Simulation summary

Fe3Co4Al (001) (space group P4/mmm)
functional: r2SCAN
E_surf: 2.78 J/m2